First-principles data

Crystal & Space group & Theory & Remark & Result & lab value \\
\hline
C4H6AgN3 & I-42d & HSE06 & - & ε∞ 2.90; refractive index n 1.70; double refraction 0.045; R (below Eg) 0.068; electronic polarizability 12.5 Å³ per formula unit & - \\
Al1 Ga1 O8 P2 & C2 & HSE06 & - & ε∞ 2.25; refractive index n 1.50; double refraction 0.007; R (below Eg) 0.040; electronic polarizability 12.0 Å³ per formula unit & - \\
K6CdO4 & P63mc & r²SCAN & - & ε∞ 3.15; lattice contribution to the permittivity ε_latt 6.08; refractive index n 1.77; double refraction 0.006; R (below Eg) 0.078; electronic polarizability 21.4 Å³ per formula unit & - \\
Yb4Mg3H14 & P-62m & r²SCAN & has imaginary modes & ε∞ 8.76; refractive index n 2.96; double refraction 0.042; R (below Eg) 0.245; electronic polarizability 37.4 Å³ per formula unit; ωLO,max 1576 cm⁻¹ & - \\
CaAg2Te2 & P-3m1 & HSE06 & - & ε∞ 7.60; refractive index n 2.76; double refraction 0.100; R (below Eg) 0.219; electronic polarizability 22.2 Å³ per formula unit & - \\
Ag2 Fe1 In1 O4 & P-3m1 & r²SCAN+U and HSE06 & - & ε∞ 5.34; lattice contribution to the permittivity ε_latt 6.59; refractive index n 2.31; double refraction 0.125; R (below Eg) 0.157; electronic polarizability 15.4 Å³ per formula unit & - \\
Co1 La3 O6 & Cmc2₁ & r²SCAN+U and HSE06 & - & ε∞ 4.14; lattice contribution to the permittivity ε_latt 13.7; refractive index n 2.04; double refraction 0.097; R (below Eg) 0.116; electronic polarizability 19.3 Å³ per formula unit & - \\
F7 K1 V1 Zr1 & Pnna & HSE06 & - & ε∞ 2.27; refractive index n 1.51; double refraction 0.021; R (below Eg) 0.041; electronic polarizability 9.99 Å³ per formula unit & - \\
LiGeTaO5 & C2/c & HSE06 & - & ε∞ 3.49; refractive index n 1.87; double refraction 0.097; R (below Eg) 0.091; electronic polarizability 10.9 Å³ per formula unit & - \\
Co1 Cr4 O8 Zn1 & F-43m & HSE06 & - & ε∞ 4.51; refractive index n 2.12; double refraction 0.000; R (below Eg) 0.130; electronic polarizability 18.7 Å³ per formula unit & - \\
Ba2 S6 Ti1 V1 & P-3m1 & HSE06 & - & ε∞ 8.72; refractive index n 2.95; double refraction 0.689; R (below Eg) 0.244; electronic polarizability 38.9 Å³ per formula unit & - \\
Ca₅(PO₄)₃F (calcium fluoride phosphate) & P6₃/m & HSE06 & - & ε∞ 2.67; refractive index n 1.64; double refraction 0.001; R (below Eg) 0.058; electronic polarizability 22.3 Å³ per formula unit & electronic permittivity = 2.67 (apatite, along c), refractive index = 1.63 (single crystal, at 587.6 nm), size of the birefringence = 0.003 (fluorapatite, synthetic) \\